Simulation summary

AuCu8(110) surface in I4/mmm, d_slab = 10.9 Å by PBEsol -> work function φ 4.60 eV
MgMnHfSe4 in Imma, neutral Mn vacancy, supercell size: 28 atoms, reference: pure elements by r2SCAN (remark: doubtful: it includes the strain energy of another functional's geometry) -> formation energy E_f 2.51 eV
ordered K0.75Rb0.25Cl2F in I4/mmm by r2SCAN -> RbCl2F–KCl2F mixing energy (P4/mmm endmembers as reference) 1.244 meV per atom
Pb3SnS2Se2(110) surface in P4/mmm, d_slab = 8.9 Å by HSE06 -> calculated minimum direct band gap 1.067 eV
HfSnPt2Se8 in P2/m, Cr substituting for Pt (site 2 of 2), 1 in 4 by LDA (remark: doubtful: it includes the strain energy of another functional's geometry) -> substitution energy E_sub 0.06 eV
Ba2Pd3As3 in Immm, neutral Pd vacancy (site 2 of 4), supercell of 32 atoms by PBEsol -> density of states N(E) averaged over approximately E_F ± 0.4 eV 0.343 states/eV per atom
ordered MgZn0.5Cd1.5Hf in Fmmm by PET-OMat-S (machine-learned potential) -> compression modulus 75 GPa
Ba2Sr2P2O in I4/mmm by SevenNet-l3i5 (machine-learned potential) -> C44 13.13 GPa, Poisson's ratio ν_H in the Hill approximation 0.285, speed of sound (longitudinal, polycrystalline) 4.168 km s⁻¹, isotropic aggregate V_S 2.284 km s⁻¹, Debye temperature derived from elastic moduli 247.4 K
ordered MoVS2.5Te1.5 in P3m1, neutral antisite vanadium on the Mo sublattice (next to 6 Te), supercell of 36 atoms by r2SCAN+rVV10 -> density of states N(E) averaged over approximately E_F ± 0.4 eV 0.338 states/eV per atom, spin polarisation in the vicinity of the Fermi level -16.78 %, total magnetic moment per cell 7.186 μB, largest local magnetic moment (spin contribution) 1.141 μB
GaO in Immm by HSE06 -> a-axis length 3.315 Å, b 3.938 Å, cell length c 8.263 Å, mass density 5.278 g/cm³, average nearest-neighbor distance 1.946 Å, minimum interatomic distance 1.946 Å
RhAsS(001) surface in P213, d_slab = 8.6 Å by HSE06 -> surface energy γ 1.25 J/m²
MnCo5Zn2 in I4/mmm, (100) surface, 8.0 Å film by PBEsol -> average nearest-neighbor distance 2.366 Å, geometric slab thickness excluding atomic radii 6.409 Å, minimum interatomic distance 2.283 Å